Computed values

## gaseous CrOBr2⁺, doublet, cation of: dibromooxochromium
ωB97X-D3(BJ) results
distance between the chromium and oxygen atoms: 1.499 angstrom
center-to-ligand Cr-Br separation: 2.191 angstrom
Br–Cr–Br valence angle: 115 °
θ_Br-Cr-O: 115 °

## gaseous CrO2Br⁺, singlet, cation of: bromodioxochromium
ωB97X-D3(BJ) results
remark: a ground state's spin is unsure
center-to-ligand Cr-O separation: 1.515 angstrom
distance between the chromium and bromine atoms: 2.181 angstrom
θ_Br-Cr-O: 111 °
O–Cr–O valence angle: 109 °

## gaseous CrO2Me2⁻, doublet, anion of: dimethyldioxochromium
ωB97X-D3(BJ) results
center-to-ligand Cr-O separation: 1.593 angstrom
center-to-ligand Cr-C separation: 2.029 angstrom
C–Cr–C valence angle: 96 °
θ_C-Cr-O: 108 °
O–Cr–O valence angle: 124 °

## gaseous CrO2Cl2
PBE0-D3(BJ) results
Cr-O bond distance, center to ligand: 1.536 angstrom
Cr-Cl bond distance, center to ligand: 2.102 angstrom
intrinsic atomic orbital (IAO) charge of the central Cr atom: 1.30 e
central-atom Cr charge from Bader charge analysis: 2.01 e

## gaseous CrO2Br⁻, triplet, anion of: bromodioxochromium
ωB97X-D3(BJ) results
center-to-ligand Cr-O separation: 1.601 angstrom
distance between the chromium and bromine atoms: 2.420 angstrom
θ_Br-Cr-O: 117 °
O–Cr–O valence angle: 126 °